Calculated properties

Within r2SCAN, Ir2 Ru1 (space group P-3m1, no. 164) is found to have a resistivity times mean free path, ρλ (in the basal plane) of 3.785 10⁻¹⁶ Ω m² and a resistivity times mean free path, ρλ (along c) of 5.036 10⁻¹⁶ Ω m².
Ag1 Ga1 Pd1 (space group P-6m2, no. 187) (on the lattice of MgPdGa) was studied in r2SCAN, where its resistivity times mean free path, ρλ (in the basal plane) equals 8.619 10⁻¹⁶ Ω m² and its resistivity times mean free path, ρλ (along c) equals 11.73 10⁻¹⁶ Ω m².
Mg1 Rh1 Ru1 Zr1 (space group P4mm, no. 99) was studied in r2SCAN, where its resistivity times mean free path, ρλ (in the basal plane) equals 14.18 10⁻¹⁶ Ω m² and its resistivity times mean free path, ρλ (along c) equals 10.71 10⁻¹⁶ Ω m².
Within PBEsol, Au1 In1 Pd4 (space group P3m1, no. 156) is found to have a resistivity times mean free path, ρλ (in the basal plane) of 8.852 10⁻¹⁶ Ω m², a resistivity times mean free path, ρλ (along c) of 17.07 10⁻¹⁶ Ω m², a Poisson's ratio (Hill average) of 0.396, a longitudinal speed of sound in a polycrystal of 4.085 km/s, a transverse speed of sound in a polycrystal of 1.695 km/s and an elastic Debye temperature of 226.8 K.
Within PBEsol, Co2 Ga2 Ge1 (space group P-3m1, no. 164) is found to have a resistivity times mean free path, ρλ (in the basal plane) of 8.502 10⁻¹⁶ Ω m², a resistivity times mean free path, ρλ (along c) of 14.68 10⁻¹⁶ Ω m², a Poisson's ratio (Hill average) of 0.290, a longitudinal speed of sound in a polycrystal of 5.704 km/s, a transverse speed of sound in a polycrystal of 3.101 km/s and an elastic Debye temperature of 435.8 K.
iridium (-0.75% uniaxial strain along [111]) was studied in r2SCAN+D3(BJ), where its resistivity times mean free path, ρλ (in the basal plane) equals 3.680 10⁻¹⁶ Ω m², its resistivity times mean free path, ρλ (along c) equals 3.755 10⁻¹⁶ Ω m², its energy relative to the unstrained cell equals 1.641 meV/atom and its uniaxial stress, positive in tension equals -5.090 GPa.
Mg1 N1 Sr2 Zn1 (space group P4/mmm, no. 123) was studied in PBEsol, where its resistivity times mean free path, ρλ (in the basal plane) equals 17.90 10⁻¹⁶ Ω m², its resistivity times mean free path, ρλ (along c) equals 19.55 10⁻¹⁶ Ω m², its Poisson's ratio (Hill average) equals 0.248, its longitudinal speed of sound in a polycrystal equals 4.574 km/s, its transverse speed of sound in a polycrystal equals 2.647 km/s and its elastic Debye temperature equals 306.1 K.
HfZrB4 (space group P6/mmm) was studied in PBEsol, where its resistivity times mean free path, ρλ (in the basal plane) equals 21.16 10⁻¹⁶ Ω m², its resistivity times mean free path, ρλ (along c) equals 26.42 10⁻¹⁶ Ω m², its Poisson's ratio (Hill average) equals 0.133, its longitudinal speed of sound in a polycrystal equals 8.195 km/s, its transverse speed of sound in a polycrystal equals 5.330 km/s and its elastic Debye temperature equals 810.4 K.
RhCu2In (space group I-4m2) (on the lattice of RhZn2In) was studied in PBEsol, where its resistivity times mean free path, ρλ (in the basal plane) equals 12.00 10⁻¹⁶ Ω m² and its resistivity times mean free path, ρλ (along c) equals 7.520 10⁻¹⁶ Ω m².
Au2 Ga1 Zr1 (space group I4/mmm, no. 139) was studied in r2SCAN, where its resistivity times mean free path, ρλ (in the basal plane) equals 14.55 10⁻¹⁶ Ω m² and its resistivity times mean free path, ρλ (along c) equals 8.891 10⁻¹⁶ Ω m².
Ba2 Mg1 Rh1 (space group R3m, no. 160) was studied in r2SCAN, where its resistivity times mean free path, ρλ (in the basal plane) equals 21.53 10⁻¹⁶ Ω m² and its resistivity times mean free path, ρλ (along c) equals 22.96 10⁻¹⁶ Ω m².
Au1 Sn2 (space group R-3m, no. 166) was studied in PBEsol, where its resistivity times mean free path, ρλ (in the basal plane) equals 9.578 10⁻¹⁶ Ω m² and its resistivity times mean free path, ρλ (along c) equals 11.75 10⁻¹⁶ Ω m².
Within PBEsol, As1 Ru1 Zn1 (space group P4/nmm, no. 129) is found to have a resistivity times mean free path, ρλ (in the basal plane) of 12.46 10⁻¹⁶ Ω m², a resistivity times mean free path, ρλ (along c) of 16.98 10⁻¹⁶ Ω m², a Poisson's ratio (Hill average) of 0.312, a longitudinal speed of sound in a polycrystal of 5.134 km/s, a transverse speed of sound in a polycrystal of 2.684 km/s and an elastic Debye temperature of 357.7 K.
Within PBEsol, Rh1 Ti3 Zn2 (space group P4mm, no. 99) is found to have a resistivity times mean free path, ρλ (in the basal plane) of 12.35 10⁻¹⁶ Ω m², a resistivity times mean free path, ρλ (along c) of 70.54 10⁻¹⁶ Ω m² and a Poisson's ratio (Hill average) of 0.327.
C2 Nb2 Ta1 W1 (space group P3m1, no. 156) was studied in PBEsol, where its resistivity times mean free path, ρλ (in the basal plane) equals 14.74 10⁻¹⁶ Ω m², its resistivity times mean free path, ρλ (along c) equals 13.39 10⁻¹⁶ Ω m², its Poisson's ratio (Hill average) equals 0.284, its longitudinal speed of sound in a polycrystal equals 6.104 km/s, its transverse speed of sound in a polycrystal equals 3.351 km/s and its elastic Debye temperature equals 468.7 K.
C1 Ga1 Hf2 (space group R-3m, no. 166) (on the lattice of Ti2GaC) was studied in PBEsol, where its resistivity times mean free path, ρλ (in the basal plane) equals 11.25 10⁻¹⁶ Ω m² and its resistivity times mean free path, ρλ (along c) equals 19.61 10⁻¹⁶ Ω m².